AcGeMoO₆ (P312) | r2SCAN+U | magnitude of the spin contribution to the molybdenum magnetic moment in the presence of SOC: 0.56 μ_B
Ca₂MgSi₂ (P4/mbm) | r2SCAN | heat of formation: -0.46 eV atom⁻¹
K₄Cr₂O₇ (C2) | r2SCAN+U | heat of formation: -2.01 eV atom⁻¹
SrDySi4N7 (P63mc) | r2SCAN | density of states effective mass for electrons: 0.47 mₑ | NC (300 K): 8.2e+18 cm⁻³ | energy separation to the next conduction band: 0.19 eV | mh*: 1.9 mₑ | hole DOS effective mass: 5.0 mₑ | effective density of states for holes at T = 300 K: 2.8e+20 cm⁻³
Y₆Mn₂Ga (Immm) | r2SCAN | D(EF): 0.80 per eV per atom
SrYAgTe3 (Cmcm) | r2SCAN+rVV10 | electron effective mass along the a axis: 0.33 mₑ | electron mass parallel to the b-axis: 1.1 mₑ | electron effective mass along c: 1.3 mₑ
BaNiIn (C2/m) | r2SCAN | D(EF): 0.58 per eV per atom
Cs2BaPu3O12 (P-1) | r2SCAN+U | net magnetization: 0.071 T